DFT-r2SCAN gives In2(CN2)3 (Im-3) an average volume per atom of 12.5 Å³ per atom. DFT-r2SCAN predicts that Ca2HfO3 (P63/mmc) has a net magnetization of 0.00 μB/atom. r²SCAN+U+rVV10 predicts that the (103) facet of T′-Pr2CuO4 (remark: 4f levels left out) has an ionization potential (IP) of 5.62 eV. DFT-r2SCAN predicts that the (130) surface of Ti2AsH (Cmcm) has a workfunction of 3.89 eV. DFT-r2SCAN gives Na2ScIO6 (R-3) a bulk modulus of 131 GPa. DFT-r2SCAN gives Th10Pt8Sn5 (P4/mbm) a bulk modulus of 95 GPa. r²SCAN+rVV10 gives Sr5Bi2Te2 (Cmcm) an average volume per atom of 40.3 Å³ per atom. DFT-r2SCAN gives HfZrNi2Ge2 (P-4m2) a D_calc of 8.89 g/cm3, an energy relative to competing phases of 1 meV per atom and a cohesive energy of 5.68 eV per atom. the study of a defect (r²SCAN, against HSE06's band edges, with one trapped carrier's self-interaction removed) gives a substitutional nitrogen impurity at the oxygen site in AgAuSc2O4 (P-6m2) a defect formation energy at mid-gap under the most favorable growth conditions of 4.31 eV. DFT-r2SCAN gives CeBiHf6Si8O32 (Cm) (remark: the magnetic order is undecided) a net magnetization of 0.02 μB/atom. r²SCANh predicts that PdPtHf15Ti7O48 (Cmm2) has an average volume per atom of 11.7 Å³ per atom. DFT-r2SCAN predicts that Rb2CuNbTe4 (Fddd) has an ε_elec from r2SCAN of 6.49. DFT-r2SCAN predicts that Ca2Cu3Be4Al3 (Cmmm) has a D_calc of 3.66 g/cm3, an energy relative to competing phases of 111 meV per atom, a cohesive energy of 3.62 eV per atom and a DOS at the Fermi level of 0.27 per eV per atom. DFT-r2SCAN gives Zr6Tc3Ni13Si7 (R3m) a mean energy for a set of vacant lattice sites of 1.26 eV. r²SCAN+U predicts that WO3 (P213) has a bulk modulus of 99 GPa. Measurements on WO3 (P21/c) find a bulk modulus of 27 GPa. DFT-r2SCAN predicts that HfPdGe (F-43m) has a heat of formation of -0.78 eV per atom.